DFT results

formula; symmetry; theory; mean atomic volume [A^3/atom]
GaAl₅Sb₅As; No. 6; SevenNet-l3i5 (machine-learned potential); 29
CoNi₂; No. 164; PET-OMat-S (machine-learned potential); 11
ordered AlAs₀.₅Sb₀.₅; No. 25; PBEsol; 26
ordered LiZnAs₀.₂₅P₀.₇₅; No. 215; PET-OMAD-S (machine-learned potential); 16